{"compound": "reconstructed a-InGaZnO4 surface with OH, where Br has displaced OH at 6.9 per square nanometre", "system": "recoil ejection of InBr from the surface, kick along the outward normal to the group InBr as a whole, which has 3 In-O and 2 In-Br bonds to the surface and whose In lies 1.83 Å below the highest atom, 1.16 nm² cell at 0 K", "method": "r2SCAN molecular dynamics", "remark": "not checked against measurements; a learned potential made the glass", "outward kinetic energy left to the InBr2 once it has escaped (estimated after a recoil of 8.896 eV) [eV]": 0.31, "outward kinetic energy left to the InBr2 once it has escaped (estimated after a recoil of 9.529 eV) [eV]": 1.21}